| Formula | System | Theory | Remark | Average Sr bond length [Å] | d_min of Sr bonds [Å] | ECN of Sr | Largest deviation of Sr from its ideal lattice site [Å] | Average Ti bond length [Å] | d_min of Ti bonds [Å] |
|---|---|---|---|---|---|---|---|---|---|
| perovskite-phase SrTiO₃ with 1 indium and 1 niobium co-substituted for titanium in every 8 formula units | relaxed to zero stress, lowest-energy configuration sampled, SG P1 | r2SCAN+rVV10 | not checked against measurements | 2.721 | 2.488 | 10.5 | 0.16 | 1.949 | 1.847 |